DFT results

Task: estimate the LAK on r2SCAN geometries result for an O atom (bonded to 2 In and 2 Zn; 3.70 Å from the defect) at an O vacancy holding one H (charge +1; as H on metal; the missing O was bonded to 2 In and 2 Zn; nearest metals In at 2.0 Å, Zn at 2.2 Å, In at 2.2 Å, Zn at 2.3 Å and Ga at 3.4 Å) in a-InGaZnO4 at a low density of 5.24 g/cm³ (remark: such values missed their lab check; a learned potential made the glass).
Answer: ¹⁷O quadrupole coupling C_Q (eQV_zz/h) 2.27 MHz